Simulation summary

| formula | symmetry | system | theory | remark | result |
|---|---|---|---|---|---|
| gas-phase ligand exchange Ir(Me-amd)(CO)2 + SiH3N(CH3)2 → Ir(N(CH3)2)(CO)2 + SiH3N(C(CH3)(NCH3))(CH3) | - | Me-amd: N,N'-dimethylacetamidinate | PBE0-D3(BJ)//ωB97X-D3(BJ) | not checked against measurements; a far lower saddle may exist | ΔHTS (298 K, singlet, step 2 of 2, vs. separated reactants) 68.9 kJ/mol |
| layered hexagonal GaN alloyed with Ca and Hf (16.7% and 16.7% of the cation sublattice, respectively), flat layers imposed | - | -2% biaxial strain relative to the wurtzite phase's (0001) plane, one Ga32Ca8Hf8N48 SQS cell | r2SCAN+rVV10 | - | effective CN of Ga 3.2; mean interatomic distance from Ga to its bonded neighbors 1.860 angstrom; effective CN of Ca 4.0; mean interatomic distance from Ca to its bonded neighbors 2.239 angstrom; effective CN of Hf 4.2; mean interatomic distance from Hf to its bonded neighbors 2.056 angstrom |
| AlN | - | Al-site Os (Os_Al), spin-polarized, total moment 2 μB at charge state +3 and 1 μB at charge state +2 | HSE06 | such barriers missed their lab check, and real ones can be far lower | classical activation energy for hole capture at charge +2, from the CC diagram 0.01 eV; Marcus barrier for hole capture in charge state +2 0.01 eV |
| hydrogen-covered germanium (001) 2×1 surface | - | neutral Al atom on Ge's site, A = 1.28 nm² per surface cell | RPBE//r2SCAN+rVV10 | r2SCAN+rVV10 missed its lab check | segregation energy from the ninth to the sixth atomic layer, negative if favourable 0.01 eV; E_seg (layer 9 → layer 1), with that site's H released as ½ H2(g), negative if favorable 0.42 eV |
| clean β-Si3N4(0001) surface | - | C atom (bonded to 3 H and C; 4.3 Å above the adsorbate-free surface's top heavy atom; one of 2 alike) of intact adsorbed SiH3(NiPr2), adsorbate coverage of 0.67 per nm² | HSE06 ΔSCF on r2SCAN+rVV10 geometries | not checked against measurements; the surface is metastable, as it has a lower form; at best metastable, as a reacted form is lower | ΔEB(C 1s) relative to C coordinated by 3 H and one C in SiH3(NiPr2) gas 0.90 eV |
| V_N defect in the interface region of Si3N4 on GaN(1-100) | - | d = 1.6 Å from interface 2 into GaN, NN: 4 Ga | HSE06 | one site in one model | total spin moment in charge state +1 0.00 μ_B; closest Ga–Ga distance across the vacancy at charge +1 3.02 angstrom |
| alpha-quartz SiO2 | P3221 | Al–S complex (Al_Si–S_O), charge 0, spin 1/2, about C1 symmetry, nucleus: Si with 3 O at 1.59 to 1.60 Å and 1 S at 2.12 Å, 2.12 Å from the atom with the most spin | PBEsol on HSE06 geometries | - | Voronoi spin population of the atom 0.007 electrons |
| non-crystalline In-Zn oxide of metal composition In:Zn = 1:3 | - | O atom (neighbours Zn at 1.90 Å (which has 3 O), Zn at 2.01 Å (4 O), Zn at 2.02 Å (4 O), Zn at 2.04 Å (4 O); 2.41 Å from the defect) at an O vacancy (charge +2; the missing O was bonded to 4 Zn; nearest metals Zn at 1.9 Å, Zn at 2.1 Å, Zn at 2.4 Å, Zn at 2.9 Å and Zn at 2.9 Å), 1 eV broadening, energies calibrated against the measured ZnO peak | r2SCAN with a full core hole | not checked against measurements; a learned potential made the glass | O K-edge absorption intensity at the top of peak 1 of 3 (as a cross section) 1.06 Mb; maximum cross-section σ_max of O K-edge absorption peak 2 of 3 0.51 Mb; O K-edge absorption cross section at the 3rd of 3 peaks 0.53 Mb |